Simulation summary

| formula | space group | functional | result | measured |
|---|---|---|---|---|
| C4 Ca3 Ir1(111) surface | C2/m | r²SCAN+rVV10 | work function 2.9 eV | - |
| Br1 Mg3 N1 O1 Se3 Y2 | P2₁/m | r²SCAN+rVV10 | shear modulus 42 GPa; Young's modulus 106 GPa | - |
| A-type Y₂O₃(0001) surface | P3̄m1 | DFT (r2SCAN) | surface energy 0.9 J/m2 | Y2O3 (cubic, Ia-3): mean surface energy 1.66 J/m² (surface enthalpy) |
| K40BiCu7O16Se8 | Fmm2 | HSEsol | formation energy -1.1 eV/atom | - |